At the r2SCAN+rVV10 level, HfO2:Sr (3.12 cat%) in the monoclinic P21/c phase with compensating V_O on 1.56% of sites (clamped to the polar phase's (111) plane at 0% biaxial strain, in its own lowest orientation, one quasi-random Hf31SrO63 cell) (remark: the monoclinic phase is strongly distorted) shows a mean net Bader charge of Sr of 1.60 e, a mean net Bader charge of Hf of 2.73 e and a mean net Bader charge of O of -1.37 e.
According to r2SCAN+rVV10, HfO2:Sr (6.25 cat%) in the monoclinic P21/c phase with compensating V_O on 3.12% of sites (clamped to the polar phase's (001) plane at -2% biaxial strain, in its own lowest orientation, one quasi-random Hf30Sr2O62 cell) has a mean net Bader charge of Sr of 1.59 e, a mean net Bader charge of Hf of 2.70 e and a mean net Bader charge of O of -1.36 e.
According to r2SCAN+rVV10, tetragonal (P42/nmc) ZrO2 with Sr on 3.12% of the cation sites and compensating vacancies on 1.56% of the O sites (clamped to the polar phase's (111) plane at -1% biaxial strain, in its own lowest orientation, one quasi-random Zr31SrO63 cell) has a mean net Bader charge of Sr of 1.59 e, a mean net Bader charge of Zr of 2.69 e and a mean net Bader charge of O of -1.35 e.
According to r2SCAN+rVV10, Pca2₁ Hf0.5Zr0.5O2 with 6.25% Sr on cation sites, compensated by vacancies on 3.12% of O sites ((111) film at 0% biaxial strain, one quasi-random Hf15Zr15Sr2O62 cell) has a mean net Bader charge of Sr of 1.60 e, a mean net Bader charge of Hf of 2.72 e, a mean net Bader charge of Zr of 2.68 e and a mean net Bader charge of O of -1.36 e.
At the r2SCAN+rVV10 level, polar orthorhombic (Pca21) ZrO2 with Sr on 6.25% of the cation sites and compensating vacancies on 3.12% of the O sites, with the dopants filling adjacent cation planes in turn, normal to the polar phase's b axis (stress-free, Zr30Sr2O62 cell) shows a mean net Bader charge of Sr of 1.59 e, a mean net Bader charge of Zr of 2.68 e and a mean net Bader charge of O of -1.35 e.
According to r2SCAN+rVV10, monoclinic (P21/c) Hf0.75Zr0.25O2 with Sr on 6.25% of the cation sites and compensating vacancies on 3.12% of the O sites (stress-free, one quasi-random Hf23Zr7Sr2O62 cell) has a mean net Bader charge of Sr of 1.60 e, a mean net Bader charge of Hf of 2.72 e, a mean net Bader charge of Zr of 2.67 e and a mean net Bader charge of O of -1.36 e.
At the r2SCAN+rVV10 level, Hf0.5Zr0.5O2:Sr (3.12 cat%) in the monoclinic P21/c phase with compensating V_O on 1.56% of sites (clamped to the polar phase's (111) plane at +3% biaxial strain, in its own lowest orientation, one quasi-random Zr16Hf15SrO63 cell) shows a mean net Bader charge of Sr of 1.59 e, a mean net Bader charge of Hf of 2.72 e, a mean net Bader charge of Zr of 2.68 e and a mean net Bader charge of O of -1.35 e.
According to r2SCAN+rVV10, antipolar o-ZrO2 (Pbca) with 9.38% Sr cation substitution compensated by 4.69% vacancies on the O sublattice (stress-free, one quasi-random Zr29Sr3O61 cell) has a mean net Bader charge of Sr of 1.60 e, a mean net Bader charge of Zr of 2.67 e and a mean net Bader charge of O of -1.35 e.